compound	symmetry	method	remark	total energy with respect to the Cmc21 structure [meV atom⁻¹]
SeSi	Fm3̄m	hybrid DFT (HSE06)	doubtful: it includes the strain energy of another functional's geometry	493.4